Simulation summary

- A-type lanthanum oxide, vacancy on the La sublattice neighboring Al replacing La, charge -3, atom: O with 1 Al at 1.79 Å and 2 La at 2.30 Å, 1.8 Å from the defect: DFT (r2SCAN) ground-state partial charge on oxygen from Bader analysis -1.47 e, Δq_Bader(O) relative to the pristine bulk -0.11 e